First-principles data

We ran DFT-r2SCAN on AuBa2In2 (C2/m) and found that its shortest Au–In bond length is 2.88 Å and its shortest Ba–Au bond length is 3.47 Å.
When Cs2ZnZr2F12·6H2O (P21/c) is calculated with DFT-r2SCAN, the shortest O–H bond length is 0.97 Å, the shortest H–F bond length is 1.67 Å, the shortest Zr–F bond length is 1.98 Å, the shortest Zn–O bond length is 2.10 Å and the shortest Cs–F bond length is 2.97 Å.
When Au3PtTi8 (P4/mmm) is calculated with DFT-r2SCAN, the shortest Ti–Pt bond length is 2.72 Å, the shortest Ti–Ti bond length is 2.79 Å and the shortest Ti–Au bond length is 2.83 Å.
We ran DFT-r2SCAN on Ag5AuSn2 (Pbam) and found that its shortest Au–Sn bond length is 2.92 Å and its shortest Ag–Ag bond length is 2.95 Å.
When CoGe2RhSr (I-4m2) is calculated with DFT-r2SCAN, the shortest Co–Ge bond length is 2.40 Å, the shortest Rh–Ge bond length is 2.40 Å and the shortest Sr–Ge bond length is 3.26 Å.
We ran r2SCAN+U on BaCrF4 (C2/m) and found that its shortest Cr–F bond length is 1.96 Å and its shortest Ba–F bond length is 2.64 Å.
When Sc3Ni4Sn2 (P-3m1) is calculated with DFT-r2SCAN, the shortest Ni–Ni bond length is 2.59 Å, the shortest Ni–Sn bond length is 2.60 Å and the shortest Sc–Ni bond length is 2.61 Å.
We ran DFT-r2SCAN on AgLi2NpS4 (P2/m) and found that its shortest Np–S bond length is 2.56 Å, its shortest Ag–S bond length is 2.57 Å and its shortest Li–S bond length is 2.58 Å.
We ran DFT-r2SCAN on La6SiZn5 (Cmmm) and found that its shortest La–Zn bond length is 3.15 Å and its shortest La–Si bond length is 3.18 Å.
When AgHgY2 (Fm-3m) is calculated with DFT-r2SCAN, the shortest Y–Ag bond length is 3.17 Å and the shortest Y–Hg bond length is 3.17 Å.
When CsLiS3Zr (Cmcm) is calculated with DFT-r2SCAN, the shortest Li–S bond length is 2.33 Å, the shortest Zr–S bond length is 2.60 Å and the shortest Cs–S bond length is 3.51 Å.
We ran DFT-r2SCAN on NaO6PuRa2 (Fm-3m) and found that its shortest Pu–O bond length is 2.00 Å, its shortest Na–O bond length is 2.33 Å and its shortest Ra–O bond length is 3.06 Å.